Relaxed structures from a DFT study of Ti on Ag's site at the coherent twin boundary on (111) in Ag (Fm-3m)

They can include metastable forms and reference structures, such as a clean host or a free molecule. Learned potentials proposed many of the starting structures, and made any amorphous part.

A guest at one site (Ag167Ti, net moment 1.7 μB), relaxed in r2SCAN:
168
Lattice="8.7081 -5.0276 0 0 10.0552 0 0 0 33.2044" pbc="T T T"
Ag 5.801 -3.349 2.353
Ag 1.452 -0.839 2.354
Ag 4.352 -0.837 2.361
Ag 7.258 -0.84 2.361
Ag 0 1.677 2.354
Ag 2.907 1.678 2.355
Ag 5.807 1.677 2.36
Ag 1.451 4.188 2.361
Ag 4.356 4.19 2.36
Ag 7.256 4.189 2.352
Ag 0 6.699 2.353
Ag 2.902 6.706 2.361
Ag 2.896 -1.671 4.735
Ag 5.801 -1.676 4.729
Ag 1.447 0.835 4.73
Ag 4.358 0.843 4.729
Ag 7.26 0.832 4.729
Ag 0.001 3.343 4.735
Ag 2.909 3.353 4.729
Ag 5.812 3.356 4.733
Ag 8.707 3.355 4.727
Ag 1.449 5.862 4.729
Ag 4.351 5.871 4.729
Ag 7.259 5.863 4.727
Ag 7.259 -2.53 7.104
Ag 2.895 0.009 7.104
Ag 5.805 -0.004 7.104
Ag 8.707 -0.006 7.104
Ag 1.455 2.502 7.104
Ag 4.359 2.516 7.104
Ag 7.261 2.516 7.104
Ag 2.899 5.029 7.104
Ag 5.809 5.031 7.104
Ti 8.7 5.023 7.104
Ag 4.348 7.544 7.104
Ag 1.438 7.551 7.104
Ag 2.896 -1.671 9.473
Ag 5.801 -1.676 9.48
Ag 1.447 0.835 9.478
Ag 4.358 0.843 9.48
Ag 7.26 0.832 9.48
Ag 0.001 3.343 9.473
Ag 2.909 3.353 9.48
Ag 5.812 3.356 9.475
Ag 8.707 3.355 9.481
Ag 1.449 5.862 9.48
Ag 4.351 5.871 9.48
Ag 7.259 5.863 9.481
Ag 4.352 -0.837 11.847
Ag 7.258 -0.84 11.847
Ag 5.807 1.677 11.848
Ag 1.451 4.188 11.847
Ag 4.356 4.19 11.848
Ag 2.902 6.706 11.847
Ag 5.801 -3.349 11.855
Ag 1.452 -0.839 11.855
Ag 0 1.677 11.855
Ag 2.907 1.678 11.853
Ag 7.256 4.189 11.856
Ag 0 6.699 11.855
Ag 4.351 -2.512 14.226
Ag 7.256 -2.513 14.219
Ag 0 0 14.222
Ag 2.904 0.001 14.218
Ag 5.806 0 14.22
Ag 1.453 2.515 14.218
Ag 4.357 2.515 14.226
Ag 7.257 2.512 14.219
Ag 0 5.024 14.226
Ag 2.903 5.028 14.22
Ag 5.804 5.028 14.219
Ag 1.452 7.54 14.219
Ag 7.257 -4.19 16.59
Ag 2.901 -1.675 16.591
Ag 5.807 -1.676 16.591
Ag 1.452 0.838 16.589
Ag 4.353 0.837 16.591
Ag 7.257 0.839 16.591
Ag 0 3.35 16.591
Ag 2.902 3.352 16.591
Ag 5.807 3.353 16.591
Ag 1.452 5.867 16.591
Ag 4.355 5.865 16.591
Ag 0 8.38 16.59
Ag 5.806 -3.352 18.962
Ag 1.45 -0.837 18.962
Ag 4.354 -0.839 18.961
Ag 7.258 -0.838 18.961
Ag 0 1.675 18.962
Ag 2.903 1.676 18.962
Ag 5.805 1.677 18.961
Ag 1.45 4.19 18.961
Ag 4.354 4.189 18.961
Ag 7.258 4.19 18.963
Ag 0 6.704 18.962
Ag 2.904 6.704 18.961
Ag 4.355 -2.514 21.333
Ag 7.257 -2.513 21.331
Ag 0 0 21.334
Ag 2.903 0 21.331
Ag 5.806 0 21.329
Ag 1.451 2.514 21.331
Ag 4.354 2.514 21.333
Ag 7.256 2.514 21.331
Ag 0 5.028 21.333
Ag 2.903 5.028 21.329
Ag 5.805 5.027 21.331
Ag 1.452 7.541 21.331
Ag 7.256 -4.189 23.706
Ag 2.902 -1.675 23.706
Ag 5.806 -1.675 23.706
Ag 1.452 0.838 23.706
Ag 4.354 0.837 23.706
Ag 7.256 0.838 23.706
Ag 0 3.351 23.706
Ag 2.902 3.353 23.706
Ag 5.806 3.352 23.706
Ag 1.453 5.866 23.706
Ag 4.354 5.865 23.706
Ag 0 8.379 23.706
Ag 4.355 -2.514 26.079
Ag 7.257 -2.513 26.082
Ag 0 0 26.078
Ag 2.903 0 26.082
Ag 5.806 0 26.083
Ag 1.451 2.514 26.082
Ag 4.354 2.514 26.079
Ag 7.256 2.514 26.082
Ag 0 5.028 26.079
Ag 2.903 5.028 26.083
Ag 5.805 5.027 26.082
Ag 1.452 7.541 26.082
Ag 5.806 -3.352 28.451
Ag 1.45 -0.837 28.45
Ag 4.354 -0.839 28.452
Ag 7.258 -0.838 28.452
Ag 0 1.675 28.45
Ag 2.903 1.676 28.451
Ag 5.805 1.677 28.452
Ag 1.45 4.19 28.452
Ag 4.354 4.189 28.452
Ag 7.258 4.19 28.45
Ag 0 6.704 28.451
Ag 2.904 6.704 28.452
Ag 7.257 -4.19 30.823
Ag 2.901 -1.675 30.822
Ag 5.807 -1.676 30.822
Ag 1.452 0.838 30.823
Ag 4.353 0.837 30.822
Ag 7.257 0.839 30.822
Ag 0 3.35 30.822
Ag 2.902 3.352 30.822
Ag 5.807 3.353 30.821
Ag 1.452 5.867 30.822
Ag 4.355 5.865 30.822
Ag 0 8.38 30.823
Ag 4.351 -2.512 33.187
Ag 7.256 -2.513 33.194
Ag 0 0 33.191
Ag 2.904 0.001 33.195
Ag 5.806 0 33.193
Ag 1.453 2.515 33.195
Ag 4.357 2.515 33.187
Ag 7.257 2.512 33.193
Ag 0 5.024 33.187
Ag 2.903 5.028 33.193
Ag 5.804 5.028 33.193
Ag 1.452 7.54 33.194

A guest at one site (Ag167Ti, net moment 1.8 μB), relaxed in r2SCAN:
168
Lattice="8.7081 -5.0276 0 0 10.0552 0 0 0 33.2044" pbc="T T T"
Ag 5.803 -3.349 2.358
Ag 1.451 -0.835 2.363
Ag 4.351 -0.836 2.361
Ag 7.253 -0.837 2.358
Ag 0.002 1.675 2.363
Ag 2.901 1.675 2.363
Ag 5.808 1.678 2.358
Ag 1.451 4.186 2.361
Ag 4.358 4.191 2.358
Ag 7.26 4.192 2.361
Ag 0.001 6.7 2.358
Ag 2.902 6.7 2.358
Ag 7.264 -4.19 4.729
Ag 2.899 -1.67 4.729
Ag 5.806 -1.676 4.729
Ti 1.451 0.838 4.732
Ag 4.347 0.838 4.729
Ag 7.257 0.838 4.729
Ag 0.004 3.345 4.729
Ag 2.899 3.345 4.729
Ag 5.805 3.352 4.729
Ag 1.451 5.866 4.729
Ag 4.354 5.866 4.729
Ag 0.004 8.386 4.729
Ag 4.357 -2.515 7.104
Ag 7.26 -2.516 7.104
Ag 0.001 0.001 7.101
Ag 2.901 0.001 7.101
Ag 5.808 -0.002 7.104
Ag 1.451 2.512 7.101
Ag 4.35 2.512 7.104
Ag 7.254 2.513 7.104
Ag 0 5.03 7.104
Ag 2.902 5.03 7.104
Ag 5.803 5.026 7.104
Ag 1.451 7.546 7.104
Ag 2.905 -1.678 9.484
Ag 5.805 -1.675 9.474
Ag 1.451 0.838 9.478
Ag 4.357 0.837 9.484
Ag 7.257 0.838 9.475
Ag 8.706 3.35 9.484
Ag -0.001 3.354 9.484
Ag 2.903 3.354 9.484
Ag 5.806 3.352 9.474
Ag 1.451 5.865 9.474
Ag 4.354 5.866 9.475
Ag 7.254 5.865 9.484
Ag 5.803 -3.349 11.849
Ag 1.451 -0.837 11.848
Ag 7.254 -0.837 11.849
Ag 0 1.676 11.848
Ag 2.902 1.676 11.848
Ag 5.808 1.678 11.849
Ag 4.357 4.19 11.849
Ag 0.001 6.7 11.849
Ag 2.902 6.7 11.849
Ag 4.354 -0.838 11.851
Ag 1.451 4.19 11.851
Ag 7.257 4.19 11.851
Ag 4.353 -2.514 14.22
Ag 7.257 -2.514 14.218
Ag 0 0 14.22
Ag 2.902 0 14.22
Ag 5.805 0.001 14.22
Ag 1.451 2.514 14.22
Ag 4.354 2.514 14.218
Ag 7.258 2.514 14.22
Ag -0.001 5.026 14.22
Ag 2.903 5.026 14.22
Ag 5.806 5.029 14.22
Ag 1.451 7.542 14.218
Ag 7.257 -4.19 16.591
Ag 2.902 -1.675 16.591
Ag 5.806 -1.676 16.589
Ag 1.451 0.838 16.589
Ag 4.353 0.838 16.591
Ag 7.257 0.838 16.591
Ag 0 3.351 16.591
Ag 2.903 3.351 16.591
Ag 5.805 3.352 16.589
Ag 1.451 5.866 16.589
Ag 4.354 5.866 16.591
Ag 0 8.38 16.591
Ag 5.806 -3.352 18.961
Ag 1.451 -0.837 18.961
Ag 4.355 -0.838 18.961
Ag 7.257 -0.838 18.961
Ag 0.001 1.675 18.961
Ag 2.901 1.675 18.961
Ag 5.805 1.676 18.961
Ag 1.451 4.191 18.961
Ag 4.354 4.189 18.961
Ag 7.256 4.189 18.961
Ag 0 6.704 18.961
Ag 2.902 6.704 18.961
Ag 4.354 -2.515 21.332
Ag 7.258 -2.514 21.331
Ag -0.001 0 21.331
Ag 2.903 0 21.331
Ag 5.806 0 21.332
Ag 1.451 2.515 21.331
Ag 4.353 2.513 21.331
Ag 7.257 2.513 21.332
Ag -0.001 5.028 21.332
Ag 2.903 5.028 21.332
Ag 5.805 5.028 21.332
Ag 1.451 7.543 21.331
Ag 7.256 -4.19 23.707
Ag 2.903 -1.676 23.707
Ag 5.806 -1.676 23.705
Ag 1.451 0.838 23.704
Ag 4.354 0.838 23.707
Ag 7.257 0.838 23.709
Ag 0 3.352 23.707
Ag 2.903 3.352 23.707
Ag 5.805 3.351 23.705
Ag 1.451 5.866 23.705
Ag 4.354 5.866 23.709
Ag -0.001 8.379 23.707
Ag 4.355 -2.513 26.082
Ag 7.257 -2.514 26.081
Ag 0.001 0 26.081
Ag 2.902 0 26.081
Ag 5.805 -0.001 26.082
Ag 1.451 2.513 26.081
Ag 4.353 2.513 26.081
Ag 7.256 2.515 26.082
Ag 0.001 5.028 26.082
Ag 2.901 5.028 26.082
Ag 5.806 5.026 26.082
Ag 1.451 7.542 26.081
Ag 5.806 -3.353 28.452
Ag 1.451 -0.838 28.453
Ag 4.353 -0.837 28.452
Ag 7.258 -0.838 28.452
Ag 0 1.676 28.453
Ag 2.903 1.676 28.453
Ag 5.804 1.675 28.452
Ag 1.451 4.188 28.452
Ag 4.353 4.189 28.452
Ag 7.258 4.191 28.452
Ag 0 6.705 28.452
Ag 2.903 6.705 28.452
Ag 7.256 -4.189 30.825
Ag 2.903 -1.676 30.825
Ag 5.803 -1.674 30.817
Ag 1.451 0.838 30.823
Ag 4.354 0.838 30.825
Ag 7.257 0.838 30.822
Ag -0.001 3.352 30.825
Ag 2.903 3.352 30.825
Ag 5.808 3.353 30.817
Ag 1.451 5.862 30.817
Ag 4.354 5.866 30.822
Ag 0 8.379 30.825
Ag 4.353 -2.513 33.194
Ag 7.253 -2.512 33.19
Ag 0 0 33.191
Ag 2.903 0 33.191
Ag 5.804 0 33.194
Ag 1.451 2.514 33.191
Ag 4.358 2.516 33.19
Ag 7.258 2.515 33.194
Ag 0 5.026 33.194
Ag 2.903 5.026 33.194
Ag 5.806 5.028 33.194
Ag 1.451 7.537 33.19

A guest at one site (Ag167Ti, net moment 1.8 μB), relaxed in r2SCAN:
168
Lattice="8.7081 -5.0276 0 0 10.0552 0 0 0 33.2044" pbc="T T T"
Ag 5.805 -3.352 2.359
Ag 1.455 -0.832 2.359
Ag 4.35 -0.832 2.359
Ag 7.257 -0.838 2.359
Ag 0.007 1.676 2.359
Ti 2.903 1.676 2.358
Ag 5.798 1.676 2.359
Ag 1.455 4.184 2.359
Ag 4.351 4.184 2.359
Ag 7.257 4.19 2.359
Ag 0 6.703 2.359
Ag 2.903 6.703 2.359
Ag 2.903 -1.672 4.727
Ag 5.809 -1.677 4.73
Ag 1.453 0.839 4.725
Ag 4.352 0.839 4.725
Ag 7.26 0.835 4.73
Ag 0.004 3.35 4.727
Ag 2.903 3.35 4.725
Ag 5.802 3.35 4.727
Ag 8.704 3.351 4.73
Ag 1.452 5.869 4.73
Ag 4.353 5.869 4.73
Ag 7.254 5.863 4.73
Ag 4.354 -2.512 7.103
Ag 7.258 -2.515 7.103
Ag 2.903 0 7.106
Ag 5.809 -0.002 7.107
Ag 1.452 2.514 7.106
Ag 4.354 2.514 7.106
Ag 7.255 2.513 7.103
Ag 0.001 5.027 7.103
Ag 2.903 5.032 7.107
Ag 5.804 5.027 7.103
Ag 8.704 5.025 7.107
Ag 1.451 7.543 7.103
Ag 7.255 -4.189 9.48
Ag 5.806 -1.678 9.48
Ag 8.707 -1.675 9.478
Ag 1.451 0.838 9.477
Ag 4.354 0.838 9.477
Ag 7.258 0.839 9.48
Ag 2.903 3.352 9.477
Ag 5.807 3.353 9.478
Ag 1.45 5.867 9.48
Ag 4.356 5.867 9.48
Ag 0 8.377 9.48
Ag 2.903 8.378 9.478
Ag 1.452 -0.838 11.848
Ag 4.354 -0.838 11.848
Ag 7.256 -0.838 11.848
Ag 0 1.676 11.848
Ag 2.903 1.676 11.849
Ag 5.805 1.676 11.848
Ag 1.451 4.189 11.848
Ag 4.354 4.189 11.848
Ag 7.257 4.19 11.848
Ag 2.903 6.703 11.848
Ag 5.805 -3.352 11.853
Ag 0 6.703 11.853
Ag 4.353 -2.514 14.22
Ag 7.258 -2.513 14.22
Ag 0.001 0 14.219
Ag 2.903 0.001 14.221
Ag 5.805 0 14.219
Ag 1.452 2.513 14.221
Ag 4.353 2.513 14.221
Ag 7.256 2.515 14.22
Ag 0 5.027 14.22
Ag 2.903 5.027 14.219
Ag 5.806 5.027 14.22
Ag 1.452 7.542 14.22
Ag 7.257 -4.19 16.59
Ag 2.903 -1.677 16.591
Ag 5.805 -1.676 16.59
Ag 1.452 0.838 16.591
Ag 4.353 0.838 16.591
Ag 7.256 0.838 16.59
Ag -0.001 3.352 16.591
Ag 2.903 3.351 16.591
Ag 5.806 3.352 16.591
Ag 1.451 5.865 16.59
Ag 4.354 5.865 16.59
Ag 0 8.38 16.59
Ag 5.805 -3.352 18.961
Ag 1.451 -0.838 18.961
Ag 4.354 -0.838 18.961
Ag 7.257 -0.838 18.961
Ag 0 1.676 18.961
Ag 2.903 1.676 18.961
Ag 5.805 1.676 18.961
Ag 1.452 4.19 18.961
Ag 4.354 4.19 18.961
Ag 7.257 4.19 18.961
Ag 0 6.703 18.961
Ag 2.903 6.703 18.961
Ag 4.354 -2.514 21.332
Ag 7.257 -2.514 21.332
Ag -0.001 0 21.332
Ag 2.903 0.001 21.331
Ag 5.806 0 21.332
Ag 1.452 2.513 21.331
Ag 4.353 2.513 21.331
Ag 7.257 2.514 21.332
Ag 0 5.028 21.332
Ag 2.903 5.028 21.332
Ag 5.805 5.028 21.332
Ag 1.451 7.542 21.332
Ag 2.903 -1.675 23.706
Ag 5.806 -1.675 23.707
Ag 1.452 0.838 23.706
Ag 4.353 0.838 23.706
Ag 7.257 0.837 23.707
Ag 0.001 3.351 23.706
Ag 2.903 3.351 23.706
Ag 5.805 3.351 23.706
Ag 8.707 3.352 23.707
Ag 1.452 5.866 23.707
Ag 4.353 5.866 23.707
Ag 7.257 5.864 23.707
Ag 4.355 -2.512 26.081
Ag 7.258 -2.515 26.081
Ag 0.001 0.001 26.081
Ag 2.903 0 26.083
Ag 5.804 0.001 26.081
Ag 1.451 2.514 26.083
Ag 4.354 2.514 26.083
Ag 7.256 2.513 26.081
Ag 0.001 5.027 26.081
Ag 2.903 5.026 26.081
Ag 5.804 5.027 26.081
Ag 1.451 7.543 26.081
Ag 7.254 -0.836 28.447
Ag 7.26 4.191 28.447
Ag 2.903 6.7 28.447
Ag 5.805 -3.352 28.451
Ag 1.451 -0.839 28.454
Ag 4.354 -0.839 28.454
Ag 0 1.676 28.454
Ag 2.903 1.676 28.452
Ag 5.806 1.676 28.454
Ag 1.451 4.19 28.454
Ag 4.355 4.19 28.454
Ag 0 6.703 28.451
Ag 7.258 -4.189 30.823
Ag 5.804 -1.675 30.823
Ag 8.704 -1.673 30.819
Ag 1.451 0.838 30.821
Ag 4.354 0.838 30.821
Ag 7.256 0.838 30.823
Ag 2.903 3.352 30.821
Ag 5.81 3.354 30.819
Ag 1.451 5.864 30.823
Ag 4.354 5.864 30.823
Ag 0.001 8.38 30.823
Ag 2.903 8.375 30.819
Ag 7.254 -2.511 33.192
Ag 0.004 0.002 33.195
Ag 2.903 0.002 33.196
Ag 5.802 0.002 33.195
Ag 8.704 0.001 33.192
Ag 1.453 2.513 33.196
Ag 4.352 2.513 33.196
Ag 7.26 2.516 33.192
Ag 2.903 5.024 33.195
Ag 5.809 5.029 33.192
Ag 1.452 7.538 33.192
Ag 4.353 7.538 33.192

A guest at one site (Ag167Ti, net moment 1.8 μB), relaxed in r2SCAN:
168
Lattice="8.7081 -5.0276 0 0 10.0552 0 0 0 33.2044" pbc="T T T"
Ag 5.809 -3.354 2.357
Ag 1.449 -0.837 2.355
Ag 4.357 -0.84 2.359
Ag 7.257 -0.834 2.359
Ag 0 1.674 2.355
Ag 2.899 1.674 2.357
Ag 5.802 1.675 2.359
Ag 1.451 4.193 2.359
Ag 4.351 4.187 2.359
Ag 7.259 4.191 2.355
Ag 0 6.708 2.357
Ag 2.906 6.702 2.359
Ag 7.256 -4.189 4.73
Ag 2.907 -1.678 4.732
Ag 5.806 -1.677 4.728
Ag 1.452 0.838 4.73
Ag 4.353 0.837 4.728
Ag 7.257 0.839 4.728
Ag 5.801 3.349 4.732
Ag 0 3.357 4.732
Ag 2.902 3.351 4.728
Ag 1.451 5.867 4.728
Ag 4.355 5.865 4.728
Ag 0 8.379 4.73
Ag 4.357 -2.516 7.109
Ag 7.257 -2.513 7.101
Ag 0 0 7.103
Ag 2.903 -0.001 7.101
Ag 5.805 0 7.105
Ag 1.451 2.515 7.101
Ag 4.351 2.512 7.109
Ag 7.256 2.514 7.101
Ag 0 5.031 7.109
Ag 2.903 5.028 7.105
Ag 5.805 5.027 7.101
Ag 1.452 7.541 7.101
Ag 7.257 -4.19 9.476
Ag 2.903 -1.676 9.477
Ag 5.808 -1.676 9.48
Ag 1.451 0.838 9.476
Ag 4.353 0.836 9.48
Ag 7.256 0.84 9.48
Ag 0 3.352 9.477
Ag 2.901 3.351 9.48
Ag 5.805 3.352 9.477
Ag 1.452 5.868 9.48
Ag 4.355 5.864 9.48
Ag 0 8.379 9.476
Ag 5.806 -3.352 11.85
Ag 1.451 -0.838 11.848
Ag 4.353 -0.839 11.849
Ag 7.258 -0.838 11.849
Ag 0 1.675 11.848
Ag 2.902 1.676 11.85
Ag 5.805 1.677 11.849
Ag 1.45 4.19 11.849
Ag 4.355 4.188 11.849
Ag 7.257 4.19 11.848
Ag 0 6.704 11.85
Ag 2.904 6.705 11.849
Ag 4.354 -2.514 14.222
Ag 7.257 -2.514 14.219
Ag 0 0 14.221
Ag 2.903 0 14.219
Ag 5.805 0 14.217
Ag 1.451 2.514 14.219
Ag 4.354 2.514 14.222
Ag 7.257 2.514 14.219
Ag 0 5.028 14.222
Ag 2.903 5.028 14.217
Ag 5.805 5.027 14.219
Ag 1.452 7.541 14.219
Ag 7.257 -4.19 16.59
Ag 2.902 -1.675 16.591
Ag 5.806 -1.675 16.59
Ag 1.452 0.838 16.59
Ag 4.355 0.837 16.59
Ag 7.256 0.838 16.59
Ag 0 3.351 16.591
Ag 2.902 3.353 16.59
Ag 5.806 3.352 16.591
Ag 1.452 5.865 16.59
Ag 4.353 5.865 16.59
Ag 0 8.379 16.59
Ag 5.804 -3.351 18.96
Ag 1.45 -0.837 18.962
Ag 4.354 -0.838 18.962
Ag 7.257 -0.838 18.962
Ag 0 1.674 18.962
Ag 2.904 1.677 18.96
Ag 5.805 1.676 18.962
Ag 1.451 4.189 18.962
Ag 4.354 4.19 18.962
Ag 7.258 4.19 18.962
Ag 0 6.702 18.96
Ag 2.903 6.704 18.962
Ag 4.354 -2.514 21.333
Ag 7.257 -2.515 21.331
Ag 0 0 21.335
Ag 2.902 0.001 21.331
Ag 5.805 0 21.332
Ag 1.451 2.513 21.331
Ag 4.354 2.514 21.333
Ag 7.258 2.514 21.331
Ag 0 5.027 21.333
Ag 2.903 5.028 21.332
Ag 5.806 5.028 21.331
Ag 1.45 7.542 21.331
Ag 7.257 -4.19 23.709
Ag 2.901 -1.675 23.707
Ag 5.806 -1.676 23.706
Ag 1.451 0.838 23.709
Ag 4.353 0.837 23.706
Ag 7.256 0.839 23.706
Ag 0 3.35 23.707
Ag 2.902 3.351 23.706
Ag 5.807 3.353 23.707
Ag 1.452 5.867 23.706
Ag 4.355 5.865 23.706
Ag 0 8.379 23.709
Ag 4.351 -2.512 26.076
Ag 7.256 -2.514 26.084
Ag 0 0 26.082
Ag 2.903 0 26.084
Ag 5.805 0 26.081
Ag 1.452 2.514 26.084
Ag 4.357 2.515 26.076
Ag 7.257 2.513 26.084
Ag 0 5.024 26.076
Ag 2.903 5.028 26.081
Ag 5.805 5.028 26.084
Ag 1.451 7.541 26.084
Ag 5.801 -3.349 28.449
Ag 2.907 1.678 28.449
Ag 0 6.699 28.449
Ag 1.452 -0.838 28.451
Ag 4.353 -0.837 28.453
Ag 7.257 -0.839 28.453
Ag 0 1.676 28.451
Ag 5.806 1.677 28.453
Ag 1.451 4.189 28.453
Ag 4.355 4.19 28.453
Ag 7.256 4.189 28.451
Ag 2.902 6.704 28.453
Ag 7.259 -4.191 30.826
Ag 2.899 -1.674 30.825
Ag 5.802 -1.675 30.822
Ag 1.449 0.837 30.826
Ag 4.357 0.84 30.822
Ag 7.258 0.834 30.822
Ag 0 3.348 30.825
Ag 2.906 3.353 30.822
Ag 5.809 3.354 30.825
Ag 1.451 5.862 30.822
Ag 4.351 5.868 30.822
Ag 0 8.382 30.826
Ag 4.354 -2.514 33.193
Ag 7.26 -2.52 33.193
Ti 0 0 33.193
Ag 2.896 0 33.193
Ag 5.805 0 33.193
Ag 1.448 2.508 33.193
Ag 4.354 2.514 33.193
Ag 7.26 2.52 33.193
Ag 0 5.028 33.193
Ag 2.903 5.028 33.193
Ag 5.812 5.028 33.193
Ag 1.448 7.548 33.193
